According to the study of a defect (r2SCAN, against HSE06's band edges), the point defect C_i in tetragonal AgCuHgSnSe4 (I-4) has a defect formation energy (DFE) with E_F at the center of the band gap, under defect-favoring growth conditions of 3.71 eV and an energy to form the interstitial from its elemental reservoir at a mid-gap Fermi level of 3.71 eV.
At the the study of a defect (r2SCAN, against HSE06's band edges) level, V on In's site in InAl3P4 (P-43m) shows a defect formation energy (DFE) with E_F at the center of the band gap, under defect-favoring growth conditions of 1.52 eV.
At the the study of a defect (r2SCAN+rVV10, against HSE06's band edges) level, the point defect Bi_Se in monoclinic silicon(IV) selenide (P2_1/c) shows a defect formation energy (DFE) with E_F at the center of the band gap, under defect-favoring growth conditions of 1.40 eV.
At the the study of a defect (r2SCAN, against HSE06's band edges, with one trapped carrier's self-interaction removed) level, Na on Ca's site in Ca2Ge7O16 (P-4b2) shows a defect formation energy (DFE) with E_F at the center of the band gap, under defect-favoring growth conditions of 0.81 eV.
According to the study of a defect (r2SCAN+rVV10, against HSE06's band edges), the point defect Co_i in orthorhombic CdSnAsP (I2_12_12_1) has a defect formation energy (DFE) with E_F at the center of the band gap, under defect-favoring growth conditions of 2.58 eV and an energy to form the interstitial from its elemental reservoir at a mid-gap Fermi level of 1.43 eV.
According to the study of a defect (r2SCAN, against HSE06's band edges, with one trapped carrier's self-interaction removed), Ti on Si's site in SrSiO3 (Pm-3m) has a defect formation energy (DFE) with E_F at the center of the band gap, under defect-favoring growth conditions of -1.25 eV.
According to the study of a defect (r2SCAN+rVV10, against HSE06's band edges), Cr on Zr's site in 1T-ZrS2 (P-3m1) has a defect formation energy (DFE) with E_F at the center of the band gap, under defect-favoring growth conditions of 0.70 eV.
According to the study of a defect (r2SCAN+rVV10, against HSE06's band edges, with one trapped carrier's self-interaction removed), Cu on Sb's site in Sb16Se21S3 (P-1) has a defect formation energy (DFE) with E_F at the center of the band gap, under defect-favoring growth conditions of 0.64 eV.
According to the study of a defect (r2SCAN+rVV10, against HSE06's band edges), the point defect N_S in monoclinic Ag2CdSnSe2S2 (C2) has a defect formation energy (DFE) with E_F at the center of the band gap, under defect-favoring growth conditions of 3.43 eV.
At the the study of a defect (r2SCAN, against HSE06's band edges) level, the point defect Ni_i in kesterite Cu2BeSnSe4 shows a defect formation energy (DFE) with E_F at the center of the band gap, under defect-favoring growth conditions of 1.59 eV and an energy to form the interstitial from its elemental reservoir at a mid-gap Fermi level of 1.41 eV.
According to the study of a defect (r2SCAN, against HSE06's band edges), the point defect Mg_Al in rhombohedral aluminium monoxycarbide (R-3m) has a defect formation energy (DFE) with E_F at the center of the band gap, under defect-favoring growth conditions of -1.45 eV and an E_form (lowest-energy defect site, midgap E_F, growth conditions favouring the defect) of -1.45 eV.
At the the study of a defect (r2SCAN, against HSE06's band edges) level, the point defect Mg_i in tetragonal AgCu2SbSe4 (I-42m) shows a defect formation energy (DFE) with E_F at the center of the band gap, under defect-favoring growth conditions of 1.67 eV and an energy to form the interstitial from its elemental reservoir at a mid-gap Fermi level of -1.02 eV.
At the the study of a defect (r2SCAN, against HSE06's band edges) level, Co on Sn's site in TiSn7O16 (Immm) shows a defect formation energy (DFE) with E_F at the center of the band gap, under defect-favoring growth conditions of 1.69 eV.
According to the study of a defect (r2SCAN, against HSE06's band edges, with one trapped carrier's self-interaction removed), the point defect Cs_Mg in cubic magnesium dioxide (Pa-3) has a defect formation energy (DFE) with E_F at the center of the band gap, under defect-favoring growth conditions of 3.95 eV.
According to the study of a defect (r2SCAN, against HSE06's band edges), Mo on Ta's site in Li4Ta3NbO12 (R3) has a defect formation energy (DFE) with E_F at the center of the band gap, under defect-favoring growth conditions of -0.48 eV.
At the the study of a defect (r2SCAN, against HSE06's band edges) level, the point defect Mg_i in cubic cobalt sulfoantimonide (P2_13) shows a defect formation energy (DFE) with E_F at the center of the band gap, under defect-favoring growth conditions of 5.88 eV and an energy to form the interstitial from its elemental reservoir at a mid-gap Fermi level of 3.01 eV.